Task: estimate the DFT (r2SCAN) result for the lanthanum scandium silicide La3ScSi2 (Immm, no. 71).
Answer: absorption of a small sphere in water (400 to 700 nm) 17 μm²/μm³ and absorption of a small sphere in water (700 to 1350 nm) 5.8 μm²/μm³

Q: What does DFT (r2SCAN) give for WMo8 intermetallic (I4/mmm, no. 139)?
A: The absorption of a small sphere in water (400 to 700 nm) is 8.9 μm²/μm³ and the absorption of a small sphere in water (700 to 1350 nm) is 4.7 μm²/μm³.